DFT results

At the DFT (r2SCAN) level, ReB3 in R-3m (+3% biaxial strain in the (0001) plane) shows a D(E) averaged from about 0.2 eV below to about 0.2 eV above E_F of 0.350 states/eV per atom and a mean biaxial stress (tension positive) of 14.24 GPa.

According to BLYP, Fe2Co3Ga in #12 has a D(E) averaged from about 0.2 eV below to about 0.2 eV above E_F of 0.815 states/eV per atom, a spin polarization around the Fermi energy of -50.40 % and a maximum spin magnetic moment on a single atom of 2.460 μ_B.

According to DFT (PBEsol), ZrRuSi in #189 ([1-100]–[0001] shear strain: +3.6%) has a D(E) averaged from about 0.2 eV below to about 0.2 eV above E_F of 0.464 states/eV per atom, a strain-induced change in total energy of 8.105 meV atom⁻¹ and a stress in shear of 4.620 GPa.

According to DFT-LDA, PdPbS4 in #10 has a D(E) averaged from about 0.2 eV below to about 0.2 eV above E_F of 0.317 states/eV per atom.

At the HISS level, TiSnS2Se2 in #8 (ε_[010] = -1.6%, uniaxial) shows a D(E) averaged from about 0.2 eV below to about 0.2 eV above E_F of 0.097 states/eV per atom.

According to WC, Hf2GaC in #160 (under 2 GPa) (remark: doubtful: the average over energy may be far from the value at the Fermi level itself, and can even change the other way) has a D(E) averaged from about 0.2 eV below to about 0.2 eV above E_F of 0.277 states/eV per atom.

According to r2SCAN-L, NaCl-type indium phosphide ((001)-plane biaxial strain: -1.5%, cell clamped out of plane) has a D(E) averaged from about 0.2 eV below to about 0.2 eV above E_F of 0.520 states/eV per atom, an average v_F of 6.595 10⁵ m/s, a strain-induced change in total energy of 5.937 meV atom⁻¹ and a mean biaxial stress (tension positive) of -3.196 GPa.

According to DFT (PBEsol), LaNiCuSi2 in #129 ((001) plane strained biaxially by +1.5%) has a D(E) averaged from about 0.2 eV below to about 0.2 eV above E_F of 0.418 states/eV per atom, a strain-induced change in total energy of 4.197 meV atom⁻¹ and a mean biaxial stress (tension positive) of 2.748 GPa.

At the optB88-vdW level, LaYFe2CGe2 in #8 (ε_[100] = +1%, uniaxial) shows a D(E) averaged from about 0.2 eV below to about 0.2 eV above E_F of 0.559 states/eV per atom.

According to vdW-DF2, GaB2N2Sb in #42 has a D(E) averaged from about 0.2 eV below to about 0.2 eV above E_F of 0.211 states/eV per atom.

According to DFT-LDA, CrP2Se6 in #146 has a D(E) averaged from about 0.2 eV below to about 0.2 eV above E_F of 0.521 states/eV per atom and a maximum spin magnetic moment on a single atom of 2.670 μ_B.

According to DFT-LDA, rutile vanadium dioxide (ε_[110] = -2.25%, uniaxial) has a D(E) averaged from about 0.2 eV below to about 0.2 eV above E_F of 0.598 states/eV per atom, a spin polarization around the Fermi energy of 69.31 % and a maximum spin magnetic moment on a single atom of 0.974 μ_B.

At the MN15-L level, cubic Heusler Mn3Ge in Fm-3m shows a D(E) averaged from about 0.2 eV below to about 0.2 eV above E_F of 0.770 states/eV per atom, an average v_F of 3.708 10⁵ m/s, a spin polarization around the Fermi energy of -43.89 % and a maximum spin magnetic moment on a single atom of 3.331 μ_B. Experiment gives Mn3Ge (D0_19, P63/mmc) an ordered moment of 2.4 μB (for Mn, 77 K, composition Mn3.4Ge).

At the hybrid DFT (HSE06) level, Ir4AgCu in Amm2 shows a D(E) averaged from about 0.2 eV below to about 0.2 eV above E_F of 0.660 states/eV per atom.

According to r2SCAN+rVV10, CrB-type vanadium monoboride (ε_[010] = -1.5%, uniaxial) has a D(E) averaged from about 0.2 eV below to about 0.2 eV above E_F of 0.281 states/eV per atom and an average v_F of 4.066 10⁵ m/s.

At the DFT (r2SCAN) level, TiGe2 (titanium digermanide) in #139 (in the WGe2 lattice) shows a D(E) averaged from about 0.2 eV below to about 0.2 eV above E_F of 0.795 states/eV per atom and an average v_F of 4.792 10⁵ m/s.